Crystal  Symmetry  Case  Theory  Result
hübnerite (MnWO₄)  -  -  r²SCAN+U  B/G ratio 2.55; longitudinal wave speed cL 5.42 km/s; transverse wave speed cT 2.75 km/s; average sound velocity 3.08 km/s; Debye temperature (ΘD) 405 K; κ_min 1.2 W/m-K
Ca1 Cl6 K1 Y1  P-31c  -  r²SCAN+rVV10  distance to the convex hull 20 meV per atom; cohesive energy 4.37 eV/atom; density 2.31 g/cc
Al2 Ca1 Cu3  P6/mmm  -  r²SCAN  ρλ along the worst axis 14.6 ×10⁻¹⁶ Ω m²
Gd2UO6  Immm  155Gd Mössbauer spectrum  r²SCAN  isomer shift δ at the Gd site referred to a source embedded in SmPd₃ 0.57 mm/s; nuclear quadrupole coupling constant of gadolinium 1.17 mm/s; EFG Vzz (Gd) 2.67 ×10²¹ V/m²; ηQ(Gd) 0.41
Au1 F5 Ni1  C2/c  -  r²SCAN+U shifted to the HSE06 gap  refractive index at 589 nm for light polarized at 33° to a 1.60; refractive index n for 589 nm light polarised at 39° to the c axis 1.88; refractive index at 589 nm for light polarized along b 1.97
As1 In2 O5  P-1  -  r²SCAN  hole effective mass at 14° from [1−11] 1.5 mₑ; hole effective mass at 25 degrees from the crystallographic a direction 4.4 mₑ; hole effective mass at 18° from [111] 8.6 mₑ
Mg8 Pt2 Ru1  Immm  -  r²SCAN  imaginary part of the interband dielectric function at 0.5 eV 59; imaginary part of the interband dielectric function at 0.75 eV 27; imaginary part of the interband dielectric function at 1 eV 24; imaginary part of the interband dielectric function at 1.25 eV 24; imaginary part of the interband dielectric function at 1.5 eV 25; imaginary part of the interband dielectric function at 2 eV 18
Al1 As1 Cr1 O6  P-31c  -  r²SCAN+U  shortest As–O distance 1.83 Å; shortest Al–O distance 1.88 Å; shortest Cr–O distance 1.97 Å